Calculated properties

| Compound | Symmetry | Case | Theory | Remark | Result | lab value |
|---|---|---|---|---|---|---|
| vacancy-ordered double perovskite Cs2TeBr6 | Fm-3m | - | PBEsol | without LO-TO splitting | top zone-centre optical mode 197 1/cm | - |
| HfSe4Zr | P2_1/m, No. 11 | - | SevenNet-l3i5 (machine-learned potential) | - | V/N 23 Å3/atom | - |
| CoNi | R-3m, No. 166 | - | MACE-MPA-0 (machine-learned potential) | - | V/N 11 Å3/atom | - |
| rock-salt SrTe | - | - | PBEsol | - | one-third of the trace of the high-frequency dielectric tensor 6.206; static refractive index n(0) averaged over directions 2.491; linear birefringence (e-ray index minus o-ray index) 0.000 | refractive index 2.408 (at 589 nm) |
| Cu2InAlO4 | P-3m1 | - | SCAN | - | calculated min. direct gap 1.793 eV | - |
| CoNi2Si6 | Immm, No. 71 | -1.6% biaxial strain in the (001) plane | LDA | - | V/N 12 Å3/atom | - |
| CoFe2Ni2Pt3 | Pmm2, No. 25 | +6.75% shear strain between [001] and [010] | MACE-MPA-0 (machine-learned potential) | - | total energy per atom referenced to zero strain 22.78 meV/atom; shear stress component 8.157 GPa | - |
| Hf2Si4TaTi | Pmmm, No. 47 | - | PET-OMat-S (machine-learned potential) | - | B0 135 GPa | - |
| Fe4Ni3Pt | I4/mmm, No. 139 | - | EAM (force field) | - | second-order elastic constant C44 96.19 GPa | - |
| MoW | Cmmm, No. 65 | +1.5% biaxial strain in the (010) plane | PET-OMAD-S (machine-learned potential) | - | total energy per atom referenced to zero strain 8.809 meV/atom; mean in-plane stress σ∥ (positive = tensile) 5.880 GPa | - |
| Mo3ReS4Te4 | Pm, No. 6 | +2.4% biaxial strain in the (001) plane | r²SCAN+D3(BJ) | - | density of states within about 0.4 eV of the Fermi energy 0.352 states/eV per atom; total energy per atom referenced to zero strain 14.89 meV/atom; mean in-plane stress σ∥ (positive = tensile) 4.443 GPa | - |
| TaTi2Si3C6 | P3m1 | - | PBEsol | doubtful: the average over energy may be far from the value at the Fermi level itself, and can even change the other way | density of states within about 0.4 eV of the Fermi energy 0.181 states/eV per atom | - |